Simulation summary

Ac3NSb2(1 0 0) surface in Pnma, orthorhombic by r2SCAN meta-GGA => surface energy γ 0.84 J/m2
CaMo2SiO4(PO4)2 in C2/c by rev-vdW-DF2 (remark: the magnetic order is undecided) => largest local moment 0.98 μB, net magnetization 0.19 T, Fermi-level spin polarization magnitude 100 %, lowest energy among non-FM spin configurations, referenced to FM 3 meV per magnetic atom
CaNaP in F-43m, cubic by G0W0 from r2SCAN => lowest direct QP gap from one-shot GW starting from r2SCAN 3.24 eV, E_g,dir − E_g (G0W0 on r2SCAN) 0.14 eV
CuSbSc in F-43m, cubic, compare: mixture by GGA-PBEsol => GGA-PBEsol atomic volume 19.30 Å³ per atom, energy of formation ΔE_f (GGA-PBEsol) -0.538 eV per atom
As2Ca2O7 in P-1, triclinic by HSE06 hybrid DFT => calculated minimum direct band gap 5.66 eV, calculated E_g (with SOC) 5.54 eV
CuInIrY in F-43m, cubic by r2SCAN meta-GGA => modulus of rigidity 35 GPa, Young's modulus E 97 GPa
LaNiTh2 in Pnma, orthorhombic by r2SCAN+rVV10 => volume per atom 27.4 Å³ per atom
Fe5Th(20-21) surface in P6/mmm, hexagonal by r2SCAN meta-GGA => work function 3.65 eV